DFT results

C dangling bond (three Si back bonds) near the interface of SiO2 with the polar faces of 4H-SiC, 0.8 Å into the 4H-SiC from interface 2, the C face, (000-1), of 4H-SiC against SiO2, total charge 0, reaction: C• + H2 → C-H + H | HISS (remark: one path at one site in one model; the same calculation in HSE06 missed its lab check) | energy of the reaction-path starting point relative to the neutral dangling bond and H2 at infinite separation 0.03 eV | transition-state energy, E_TS, with the bare neutral dangling bond and H2 in the gas phase as the energy zero 0.76 eV | energy of the reaction-path end point relative to the neutral dangling bond and H2 at infinite separation 0.11 eV | ΔE(∞), reactants and products each at infinite separation 0.08 eV
neutral Be atom interacting with a neutral Rh atom in vacuum, lowest state found, referenced to the free atoms | scalar-relativistic Hartree-Fock (remark: not checked against measurements) | interatomic potential at 1.5 Å 2.212 eV | interatomic potential at 1.6 Å 1.117 eV
α-quartz silicon(IV) oxide, As(Si)–As(Si) complex, charge +1, spin 1/2, about C1 symmetry, nucleus: O with 2 As at 1.68 to 2.00 Å, 2.0 Å from the atom with the most spin | r2SCAN on HSE06 geometries (remark: this charge is never the stable one; in a test radical the isotropic part was over 25% off the all-electron value) | a_iso(¹⁷O) -155 MHz | axial component of the ¹⁷O hyperfine tensor, (A∥ − A_iso)/2 -42.8 MHz
Nb1 Pd1 Si1 (Pnma, no. 62), r2SCAN-relaxed structure, b < a < c | HSE06 | Sharvin conductance per unit area through the (001) plane 0.404 ×10¹⁵ S/m² | Sharvin conductance per unit area through the (100) plane 0.412 ×10¹⁵ S/m² | Sharvin conductance per unit area through the (010) plane 0.374 ×10¹⁵ S/m² | Sharvin conductance per unit area through the (110) plane 0.372 ×10¹⁵ S/m² | Sharvin conductance per unit area through the (101) plane 0.412 ×10¹⁵ S/m² | Sharvin conductance per unit area through the (011) plane 0.373 ×10¹⁵ S/m²
Ge-doped rutile TiO2 (7 Ge replacing Ti in 8 formula units), one quasi-random cell, stress-free, space group Immm, the ideal rutile cell's axes a ≤ b, single domain at 0 K and fixed strain | PBEsol (remark: the same calculation in r2SCAN+rVV10 missed its lab check; undoped rutile TiO2 comes out much too soft) | Tr(ε_static)/3 19.7 | zero-frequency relative permittivity along a 22.3 | static dielectric constant along b 22.3 | static permittivity ε_c 14.6
the transition state of the gas-phase ligand exchange Ru(EtCp)(dmpd) + AlH3 → RuH(EtCp) + AlH2(dmpd), singlet path, step 1 of 2; dmpd: 2,4-dimethylpentadienyl | ωB97X-D3(BJ) | modulus of the imaginary frequency ω‡ 420 cm-1 | length of the additional Ru-Al bond between the two reactants 2.97 Å | Mayer bond order of the extra ruthenium–aluminum bond connecting the two reactant fragments 0.22 | Σq_Hirshfeld (atoms of reactant 1) 0.37 e
HfO2/SiO2 bilayer on (001)-oriented Si0.5Ge0.5 epitaxially strained to the Si lattice, Si atom (bonded to 1 Si at 2.36 Å and 3 Ge at 2.38 to 2.39 Å; 7.4 Å into the Si0.5Ge0.5 from the Si0.5Ge0.5/SiO2 interface at the channel's lower face) in a stack | r2SCAN ΔSCF on HSE06 geometries (remark: atoms' shifts narrowly missed their lab check; one small model of the interface; the alloy is an ordered stand-in; the frozen core made Si's shifts 12% too large in test molecules) | Si 2p binding energy shift relative to the average inside the Si0.5Ge0.5 layer 0.01 eV
gas-phase reaction Al(CH3)I2 → AlI + CH3I | RPBE//PBE0-D3(BJ) (remark: not checked against measurements) | 298 K enthalpy of reaction 227.6 kJ mol⁻¹
amorphous-phase InGaZnO4, In atom (neighbours O at 2.10, 2.15, 2.18, 2.23, 2.24 and 2.34 Å; nearest metal Ga at 2.98 Å; 4.17 Å from the defect) at interstitial H (charge 0; as H on metal; nearest metals Zn at 1.7 Å, In at 1.9 Å, Ga at 2.8 Å, Zn at 2.8 Å and In at 2.9 Å) | r²SCAN (remark: a learned potential made the glass; the structure isn't a minimum in HSE06; this method's Ga and In couplings were 30 to 70% too small in two measured radicals; the isotropic part lacks core polarization; this form is never the stable one in HSE06) | isotropic hyperfine interaction with the indium-115 nucleus -37.2 MHz | smallest-magnitude principal value of the ¹¹⁵In hyperfine tensor -36.4 MHz | principal ¹¹⁵In hyperfine coupling constant of intermediate magnitude -37.2 MHz | principal ¹¹⁵In hyperfine coupling constant of greatest magnitude -37.9 MHz
HfO2/SiO2 on Si(001) (model 2), Si atom (bonded to 4 O at 1.60 to 1.64 Å; 2.1 Å into the amorphous SiO2 from the SiO2/HfO2 interface nearest the channel's lower face) in a stack | HSE06 ΔSCF (remark: atoms' shifts narrowly missed their lab check; one small model of the interface; the frozen core made Si's shifts 12% too large in test molecules; includes this model's interface dipole) | Si 2p binding energy shift relative to the average inside the Si layer 3.14 eV
amorphous indium gallium zinc oxide with an atomic ratio of In:Ga:Zn = 1:1:4, Zn atom (bonded to 4 O; 4.00 Å from the defect) at an O vacancy holding one H (charge -1; as H on metal; the missing O was bonded to 1 In and 3 Zn; nearest metals Ga at 1.5 Å, In at 1.8 Å, Zn at 2.5 Å, Zn at 2.6 Å and Zn at 3.3 Å) | LAK on r2SCAN geometries (remark: such values missed their lab check; a learned potential made the glass; metals trap two of the electrons, and in HSE06 such forms are almost never as stable as charge +1) | ⁶⁷Zn NMR quadrupolar coupling parameter C_Q 16.0 MHz
γ-indium(II) selenide (R3m, no. 160), point defect Sn(Se), at the 3a Wyckoff position with 3 In nearest neighbours, average distance 2.65 Å | HSE06 | (0/-1) defect level above the top of the valence band 0.75 eV | (0/-1) defect level below the bottom of the conduction band 0.41 eV
SiMe3F adsorbed on hydroxylated monoclinic HfO2(-111), with 2.3 terminal OH and 2.3 bridging OH per nm², undissociated, 0.76 molecules/nm² | r2SCAN+rVV10 (remark: at best metastable, as a reacted form is lower in r2SCAN+rVV10) | d_min(F_ads-Hf_surf) 2.27 Å | largest Si-F bond length change upon adsorption 0.059 Å | largest Si-C bond length change upon adsorption -0.012 Å
gas-phase oxidative addition of CH4 to W(CO)5 to form WH(CH3)(CO)5 | ωB97M-V//ωB97X-D3(BJ) | Eckart transmission coefficient for the highest-energy transition state at 100 °C 1.4 | Eckart transmission coefficient for the highest-energy transition state at 200 °C 1.2 | Eckart transmission coefficient for the highest-energy transition state at 300 °C 1.2 | Eckart transmission coefficient for the highest-energy transition state at 400 °C 1.1
elemental silicon (Si), point defect Nb(i), charge +2, spin 3/2, about Td symmetry, nucleus: Nb with 10 Si at 2.49 to 2.79 Å, part of the defect and with the most spin | DD-PBE0 on HSE06 geometries (remark: transition-metal guests' couplings missed their lab check; sensitive to the k-mesh; the orbital term is left out, and may be large) | A_dip(⁹³Nb) in the convention A∥ = A_iso + 2A_dip 0.00 MHz
amorphous indium gallium zinc oxide with an atomic ratio of In:Ga:Zn = 3:1:1, Ga atom (bonded to 5 O; 3.92 Å from the defect) at an O vacancy (charge 0; the missing O was bonded to 2 In and 1 Zn; nearest metals In at 1.7 Å, Zn at 1.8 Å, In at 1.9 Å, In at 3.3 Å and Zn at 3.3 Å) | LAK on r2SCAN geometries (remark: such values missed their lab check; a learned potential made the glass; it may ionize in a larger cell; includes a lasting rearrangement of the glass) | ⁷¹Ga quadrupolar coupling constant C_Q 15.9 MHz
MgCl + Br⁻ channel of DEA to gaseous MgClBr | ωB97M-V//ωB97X-D3(BJ) (remark: not checked against measurements) | E_th (thermochemical, 0 K) 0.88 eV
β-ZrF4 (-111) facet, reaction Zr(CH3)2* + F* + CH4(g) → Zr(CH3)3* + HF(g) at a top Zr atom (originally bonded to 6 F), simulation cell with a 1.80 nm² cross-section parallel to the surface | r2SCAN+rVV10 (remark: not checked against measurements) | reaction energy for uptake of the ligand 2.73 eV
gaseous ReO(NH2), name: amidooxorhenium | ωB97M-V//ωB97X-D3(BJ) (remark: a ground state's spin is unsure) | change in anion energy upon geometry optimization from the neutral structure -0.20 eV
amorphous In-Ga oxide (In:Ga = 1:1), Ga atom (bonded to 5 O at 1.89 to 2.09 Å), defect-free, quenched sample 3 | r²SCAN (remark: such values missed their lab check; a learned potential made the glass) | ⁷¹Ga quadrupolar coupling constant C_Q -13.1 MHz | EFG asymmetry parameter η 0.87
gaseous SiMe(NCO)⁺, doublet, cation of: (isocyanato)(methyl)silicon | ωB97X-D3(BJ) | Hirshfeld charge on Si 0.75 e | q_Hirshfeld(CH₃) 0.17 e | Hirshfeld charge on the isocyanato ligand 0.07 e | Hirshfeld N_α − N_β for the Si atom 0.68 | sum of Hirshfeld atomic spin populations over the methyl ligand 0.20 | Hirshfeld spin population on the isocyanato ligand 0.13
wurtzite AlN (P63mc), Al on N's site, charge +3, spin 1/2, about C1 symmetry, nucleus: Al with 3 N at 1.79 to 1.94 Å and 1 Al at 2.31 Å, 2.31 Å from the atom with the most spin | HSE06 (remark: this charge is never the stable one; the isotropic part lacks core polarization) | aluminum-27 A-tensor principal value closest to zero 87.7 MHz | aluminum-27 A-tensor principal value ranked second by magnitude 88.8 MHz | principal ²⁷Al hyperfine coupling of largest magnitude 157 MHz
aqueous [Si(C6H4NO2)(OH)3], trigonal bipyramidal, singlet, ligand bound by 1 carboxyl O and 1 ring N; ligand, in any protonation state: picolinate | B3LYP-D4/C-PCM with 12 explicit outer waters | average Si–O(carboxyl) bond length 1.749 Å | mean coordination bond length ⟨Si–N(ring)⟩ 2.031 Å | Si–O(H) bond length (avg.) 1.668 Å | number of solute–outer water hydrogen bonds with the solute as donor 3 | number of hydrogen bonds accepted from outer-sphere water molecules 5
rhombohedral yttrium oxide fluoride (R-3m, no. 166), point defect H(O), chemical potentials referenced to the elemental phases | rev-vdW-DF2 with HSE06 band edges (remark: not checked against measurements) | defect formation energy with E_F halfway between the VBM and CBM 4.20 eV | defect charge state q (E_F at midgap) 1 e